## low-density amorphous InGaZnO4 (5.24 g/cm³), O atom (bonded to 1 In and 2 Zn; to 1 In, 2 Ga and 1 Zn without the defect; 2.66 Å from the defect) at an O vacancy (charge +2; the missing O was bonded to 2 In and 2 Zn; nearest metals Zn at 2.3 Å, Zn at 3.1 Å, In at 3.1 Å and In at 3.2 Å)
r2SCAN meta-GGA results
remark: not checked against measurements; a learned potential made the glass; without the cell's charged background, about 0.2 eV higher per unit of positive charge; with the core hole its sign may differ
initial-state O 1s binding-energy shift (relative to its element's mean in the defect-free film): -0.58 eV
initial-state O 1s binding-energy shift (relative to the same atom without the defect): -0.55 eV

## gas-phase reaction [Mg(OtBu)2]2 → 2 Mg(OtBu)2
ωB97M-V//PBE0-D3(BJ) results
remark: not checked against measurements
dissociation enthalpy at 298 K: 299.9 kJ/mol
Gibbs energy of reaction at 298 K and 1 bar: 242 kJ/mol
Gibbs energy of reaction at 500 K and 1 bar: 199 kJ/mol
Gibbs energy of reaction at 700 K and 1 bar: 158 kJ/mol